At the PET-OMat-S (machine-learned potential) level, intermetallic Ta12IrRh3 in Fm-3 shows a formation energy of -0.37 eV per atom.
At the SevenNet-l3i5 (machine-learned potential) level, Nb3Cr in C2/m (remark: doubtful: it relaxed to a cell whose proportions differ from the given one's by over 8%) shows a formation energy of 0.13 eV per atom.
According to PBEsol, intermetallic HfVIr6 in Fm-3m has a formation energy of -0.63 eV per atom.
According to PBEsol, intermetallic Ni3Sn2Bi in Cmcm has a formation energy of -0.23 eV per atom.
According to RPA@r²SCAN, the scandium gallium aluminum nitride ScGa2AlN4 in Pmm2 has a formation energy of -1.07 eV per atom.
According to r2SCAN, intermetallic Zr3RuZn2 in I4/mmm (I4/mmm ordering, 56% unlike pairs) has a formation energy of -0.41 eV per atom.
According to PBEsol, Zr4IrZn3 in Pmmm has a formation energy of -0.43 eV per atom.
According to HSE06, Cu2InSn in Pmc21 (remark: doubtful: it includes the strain energy of another functional's geometry) has a formation energy of 0.01 eV per atom.